Computed values

Calculations on monoclinic As2Te3 with r²SCAN+rVV10 yield a unit-cell parameter a of 14.64 Å, a b of 4.020 Å and a c of 9.999 Å. Experiment gives it a = 14.4 Å (300 K, on the paper's own axes).

Calculations on hexagonal hafnium gallium phosphide (Hf6GaP2) [P-62m, No. 189] with r2SCAN yield a unit-cell parameter a of 7.148 Å, a c of 3.755 Å, a mass per unit volume of 12.02 g/cc, an average nearest-neighbor distance ⟨dNN⟩ of 2.720 Å and a closest atom–atom distance of 2.628 Å.

Calculations on orthorhombic indium aluminum arsenide (InAl3As4) [Pmm2, No. 25] with r2SCAN yield a unit-cell parameter a of 4.085 Å, a b of 8.180 Å, a c of 5.775 Å, a mass per unit volume of 4.264 g/cc, an average nearest-neighbor distance ⟨dNN⟩ of 2.476 Å and a mean separation ⟨d⟩ between arsenic and its 4 closest neighbors of 2.504 Å.

Calculations on a Se atom occupying a S lattice site (site 2 of 3) in hexagonal lanthanum silver tin sulfide (La3AgSnS7) [P63, No. 173] (1 in 14) with HSE06 yield a unit-cell parameter a of 10.48 Å, a c of 6.075 Å, a mean distance between the dopant and the closest atom of 2.518 Å and a per-atom volume change ΔV/V0 of 0.814 %.

Calculations on GdNdO2 [R-3m] with PBEsol yield a unit-cell parameter a of 3.443 Å, a c of 17.05 Å, a mass per unit volume of 9.491 g/cc, an average nearest-neighbor distance ⟨dNN⟩ of 2.416 Å and a mean separation ⟨d⟩ between neodymium and its 6 closest neighbors of 2.503 Å.

Calculations on orthorhombic Ga2AlP2As [Pmm2, No. 25] with r2SCAN yield a unit-cell parameter a of 3.912 Å, a b of 3.912 Å and a c of 16.58 Å.

Calculations on Co2SnGe [P21/c] with r2SCAN yield a unit-cell parameter a of 6.914 Å, a b of 6.298 Å, a c of 5.352 Å, a mass per unit volume of 8.813 g/cc, an average nearest-neighbor distance ⟨dNN⟩ of 2.382 Å and a ∠(a, c) of the conventional cell of 90.15 °.

With HSE06, we obtain for rhombohedral lanthanum yttrium oxide (LaYO3) [R-3, No. 148] a unit-cell parameter a of 5.962 Å, a c of 15.52 Å, a mass per unit volume of 5.752 g/cc, an average nearest-neighbor distance ⟨dNN⟩ of 2.274 Å and a closest atom–atom distance of 2.253 Å.

With r2SCAN, we obtain for Bi substituting for Mg in MgTe [F-43m] (1 in 16) a unit-cell parameter a of 6.512 Å, a ⟨dNN⟩ (dopant site, 4-fold coordination) of 3.116 Å and a per-atom volume change ΔV/V0 of 2.169 %.

With r²SCAN+D3(BJ), we obtain for a N atom occupying a S lattice site in monoclinic ZrSn2SSe5 [Cm, No. 8] (16.7% N) a unit-cell parameter a of 13.86 Å, a b of 3.772 Å, a c of 9.105 Å, a ⟨dNN⟩ (dopant site, 3-fold coordination) of 2.105 Å and a per-atom volume change ΔV/V0 of -1.416 %.

Calculations on cubic intermetallic TaRu2Fe [Fm-3m, No. 225] with r2SCAN yield a unit-cell parameter a of 6.152 Å.

With PBEsol, we obtain for trigonal intermetallic NiPt [P3m1, No. 156] a unit-cell parameter a of 2.674 Å, a c of 12.64 Å, a mass per unit volume of 16.16 g/cc, an average nearest-neighbor distance ⟨dNN⟩ of 2.535 Å and a closest atom–atom distance of 2.417 Å.

Calculations on a Sn atom occupying an As lattice site (site 2 of 3) in tetragonal Ga5Al2PAs6 [I-4m2, No. 119] (1 in 12) with r2SCAN yield a unit-cell parameter a of 3.991 Å, a c of 40.19 Å, a ⟨dNN⟩ (dopant site, 4-fold coordination) of 2.593 Å and a per-atom volume change ΔV/V0 of 1.915 %.

With r²SCAN+rVV10, we obtain for Sb substituting for Te (site 1 of 4) in WTiMo2Te8 [P-6m2] (1 in 24) a unit-cell parameter a of 3.598 Å, a c of 27.78 Å, a ⟨dNN⟩ (dopant site, 3-fold coordination) of 2.746 Å and a per-atom volume change ΔV/V0 of -0.995 %.

With r2SCAN, we obtain for a Co atom occupying an In lattice site in TlSe-type InGaTe2 (1 in 8) a unit-cell parameter a of 8.375 Å, a c of 6.802 Å and a per-atom volume change ΔV/V0 of -3.668 %.

Calculations on a Li atom occupying an Ag lattice site (site 1 of 3) in orthorhombic strontium silver tin germanide (Sr2Ag4SnGe3) [C222, No. 21] (1 in 12) with r2SCAN yield a unit-cell parameter a of 6.252 Å, a b of 6.273 Å, a c of 11.48 Å, a ⟨dNN⟩ (dopant site, 4-fold coordination) of 2.669 Å and a per-atom volume change ΔV/V0 of -0.200 %.

Calculations on a Co atom occupying an Al lattice site in hexagonal silver aluminum oxide (AgAlO2) [P63/mmc, No. 194] (1 in 8) with HSE06 yield a unit-cell parameter a of 2.885 Å, a c of 12.22 Å, a ⟨dNN⟩ (dopant site, 6-fold coordination) of 1.924 Å and a per-atom volume change ΔV/V0 of -0.222 %.

With r2SCAN, we obtain for hexagonal yttrium tin arsenide (Y10Sn3As3) [P-62m, No. 189] a unit-cell parameter a of 8.733 Å and a c of 6.386 Å.

With r2SCAN, we obtain for a Zn atom occupying an Al lattice site (site 1 of 5) in rhombohedral Al5PSb4 [R3m, No. 160] (1 in 20) a unit-cell parameter a of 4.254 Å, a c of 52.66 Å, a ⟨dNN⟩ (dopant site, 4-fold coordination) of 2.579 Å and a per-atom volume change ΔV/V0 of -0.243 %.

Calculations on tetragonal intermetallic BaCa3Pd [I4mm, No. 107] with r2SCAN yield a unit-cell parameter a of 5.805 Å and a c of 11.83 Å.

Calculations on S substituting for O (site 2 of 3) in BaNbP2O8 [C2/m] (1 in 24) with r2SCAN yield a unit-cell parameter a of 8.586 Å, a b of 5.334 Å, a c of 7.886 Å, a mean distance between the dopant and the closest atom of 1.986 Å and a per-atom volume change ΔV/V0 of 2.578 %.

Calculations on a Cd atom occupying an Au lattice site in orthorhombic lanthanum yttrium gold silicide (LaYAuSi3) [Fmmm, No. 69] (1 in 4) with r2SCAN yield a unit-cell parameter a of 8.248 Å, a b of 8.658 Å, a c of 14.35 Å, a ⟨dNN⟩ (dopant site, 3-fold coordination) of 2.476 Å and a per-atom volume change ΔV/V0 of 0.780 %.

Calculations on Ba substituting for Rb in Rb2NaMgF6 [I4/mmm] (1 in 6) with r2SCAN yield a unit-cell parameter a of 5.936 Å, a c of 8.400 Å, a ⟨dNN⟩ (dopant site, 12-fold coordination) of 2.877 Å and a per-atom volume change ΔV/V0 of -1.376 %.

Calculations on a Mo atom occupying a Sn lattice site in α-SnS (1 in 16) with r2SCAN yield a unit-cell parameter a of 11.63 Å, a b of 3.978 Å, a c of 4.355 Å, a ⟨dNN⟩ (dopant site, 3-fold coordination) of 2.512 Å and a per-atom volume change ΔV/V0 of -1.809 %.